Simulation summary

* amorphous SiO₂ surface with 4.1 OH groups per nm², band of the bend of OH bonded to Si (the 3rd highest in wavenumber of 3 such; 4 modes per cell) at the reacting site before the step O-H* + SiMe3Cl → O-SiMe3* + HCl, simulation cell of 1.5 nm²: PBEsol (remark: such values missed their lab check in r2SCAN+rVV10; one small patch, and a learned potential made the glass) harmonic wavenumber (intensity-weighted mean) 854 cm-1
* InGaZnO₄ (amorphous), O atom (bonded to 1 In and 2 Ga; 3.42 Å from the defect) at interstitial H (charge +1; as a hydroxyl; nearest metals Ga at 2.5 Å, In at 2.6 Å, In at 2.8 Å, Zn at 2.8 Å and Ga at 2.8 Å): LAK on r2SCAN geometries (remark: such values missed their lab check; a learned potential made the glass; the sign means little, as η is near 1) quadrupole coupling C_Q of ¹⁷O -3.57 MHz